Simulation summary

| compound | case | theory | remark | result |
|---|---|---|---|---|
| Pt(111) without adsorbates | one impact of a neutral 4 eV Xe atom, incident at 45° from the normal, on a line that passes 0.70 Å from Pt at the top and 1.57 Å from Pt at the top, slab at 0 K, depths below the host's highest atom, negative above it | r2SCAN molecular dynamics | one trajectory, not a mean | instantaneous slab kinetic energy (t = 401.1 fs) 0.88 eV; instantaneous slab kinetic energy (t = 443.1 fs) 0.59 eV |
| (0001) plane of graphite | one impact of a neutral 14 eV Ar atom, incident at 60° from the normal, on a line that passes 1.42 Å from C at the top and 1.17 Å from C at the top, slab at 0 K, depths below the host's highest atom, negative above it | r2SCAN molecular dynamics | one trajectory, not a mean | instantaneous slab kinetic energy (t = 1.3 fs) 0.00 eV; instantaneous slab kinetic energy (t = 9.2 fs) 0.00 eV; instantaneous slab kinetic energy (t = 17.1 fs) 0.01 eV; instantaneous slab kinetic energy (t = 25.1 fs) 0.05 eV; instantaneous slab kinetic energy (t = 33.3 fs) 0.17 eV; instantaneous slab kinetic energy (t = 42 fs) 0.52 eV |
| bare W(100) | one impact of a neutral 8 eV He atom, incident along the normal, on a line that passes 1.87 Å from W at the top and 1.94 Å from W at the top, slab at 0 K, depths below the host's highest atom, negative above it | r2SCAN molecular dynamics | one trajectory, not a mean | instantaneous slab kinetic energy (t = 22.8 fs) 0.29 eV; instantaneous slab kinetic energy (t = 27.9 fs) 0.49 eV; instantaneous slab kinetic energy (t = 32.1 fs) 0.52 eV; instantaneous slab kinetic energy (t = 35.8 fs) 0.50 eV; instantaneous slab kinetic energy (t = 42.8 fs) 0.40 eV; instantaneous slab kinetic energy (t = 46.3 fs) 0.35 eV |
| bare Si(100), with buckled dimers (p(2×2)) | one impact of a neutral 35 eV Ar atom, incident along the normal, aimed at a point 0.1 Å from the highest Si atom, on a line that passes 0.10 Å from Si at the top and 1.82 Å from Si 1.4 Å below the top, slab at 0 K, depths below the host's highest atom, negative above it | r2SCAN molecular dynamics | one trajectory, not a mean | instantaneous slab kinetic energy (t = 81.6 fs) 17.22 eV; instantaneous slab kinetic energy (t = 162.9 fs) 8.60 eV; instantaneous slab kinetic energy (t = 240 fs) 8.09 eV; instantaneous slab kinetic energy (t = 296.8 fs) 7.66 eV; instantaneous slab kinetic energy (t = 350.8 fs) 7.72 eV; instantaneous slab kinetic energy (t = 392.8 fs) 8.07 eV |
| bare Cu(111) | one impact of a neutral 5 eV H atom, incident along the normal, aimed at a point 0.1 Å from the highest Cu atom, on a line that passes 0.10 Å from Cu at the top and 1.36 Å from Cu 2.1 Å below the top, slab at 0 K, depths below the host's highest atom, negative above it | r2SCAN molecular dynamics | the total energy wasn't well conserved; one trajectory, not a mean; leaves out the loss to the electrons, which may be larger | instantaneous slab kinetic energy (t = 0.3 fs) 0.00 eV; instantaneous slab kinetic energy (t = 2.2 fs) 0.00 eV; instantaneous slab kinetic energy (t = 4 fs) 0.00 eV; instantaneous slab kinetic energy (t = 6.2 fs) 0.05 eV; instantaneous slab kinetic energy (t = 6.5 fs) 0.11 eV; instantaneous slab kinetic energy (t = 8.5 fs) 0.35 eV |
| fluorinated (-111) surface of monoclinic HfO₂ with 18.3 fluorine atoms per square nanometer | one impact of a neutral 35 eV Ar atom, incident along the normal, on a line that passes 1.14 Å from F 1.0 Å above the top and 1.30 Å from Hf 0.5 Å below the top, slab at 0 K, depths below the host's highest atom, negative above it | r2SCAN molecular dynamics | one trajectory, not a mean | instantaneous slab kinetic energy (t = 29 fs) 6.34 eV; instantaneous slab kinetic energy (t = 39.8 fs) 13.71 eV; instantaneous slab kinetic energy (t = 78.3 fs) 11.65 eV; instantaneous slab kinetic energy (t = 107.6 fs) 11.95 eV; instantaneous slab kinetic energy (t = 121.3 fs) 12.73 eV; instantaneous slab kinetic energy (t = 148.2 fs) 11.95 eV |